{"compound": "NiPtGe2", "space_group": "P21/m", "system": "(010) surface, 3.6 Å thick film", "method": "DFT (PBE)", "remark": "doubtful: it includes the strain energy of another functional's geometry", "surface energy [J/m²]": 1.00}
{"compound": "NiPt", "space_group": "P-6m2", "system": "(11-20) surface, 6.7 Å film", "method": "DFT (PBEsol)", "surface energy [J/m²]": 2.25}
{"compound": "D011 nickel trialuminide", "system": "(010) surface, 7.3 Å thick film", "method": "MACE-MPA-0 (machine-learned potential)", "surface energy [J/m²]": 1.45}
{"compound": "SiGe", "space_group": "Pm", "system": "neutral lithium interstitial, 32-atom host supercell", "method": "DFT (PBEsol)", "largest shift of a host atom [Å]": 0.092}
{"compound": "AlTi2N MAX phase", "system": "(11-20) surface, 7.5 Å thick film", "method": "DFT (PBE)", "density of states within about 0.2 eV of the Fermi level [states/eV per atom]": 0.662}
{"compound": "ZrSSe", "space_group": "P-3m1", "system": "freestanding sheet, 3-layer slab", "method": "LDA (VWN)", "computed smallest direct gap [eV]": 1.089}
{"compound": "Al2CuRh", "space_group": "P4/mmm", "system": "iron substituting for rhodium, dopant: Fe, 25%", "method": "DFT (PBE)", "lattice constant a [Å]": 2.988, "lattice constant c [Å]": 5.970, "mean distance from the doped site to its 8 nearest neighbours [Å]": 2.531, "change in volume per atom [%]": -1.768}
{"compound": "TiFeCo2", "space_group": "Fm-3m", "method": "DFT (PBE)", "volume [Å³ per atom]": 12.4}
{"compound": "ZrHf", "space_group": "R-3m", "method": "PET-OMAD-S (machine-learned potential)", "lowest optical phonon at the zone centre (negative if imaginary) [cm⁻¹]": 49.26}
{"compound": "demicheleite-(I) (bismuth sulfoiodide)", "space_group": "Pnma", "system": "neutral iodine-site vacancy, pure-element reservoirs, 24-atom supercell", "method": "PBEsol+D3(BJ)", "remark": "doubtful: it relaxed to a cell whose proportions differ from the given one's by over 8%", "formation energy [eV]": 3.07}
{"compound": "Zn5SSe4", "space_group": "I-4m2", "system": "(100) surface, 4.0 Å thick film", "method": "DFT (PBEsol)", "ionization energy [eV]": 5.77}
{"compound": "TiSiC2", "space_group": "R3m", "system": "boron substituting for carbon (next to 1 Si and 3 Ti), substituted fraction x = 1/14", "method": "MS2", "largest spin moment on one atom [μB]": 0.246}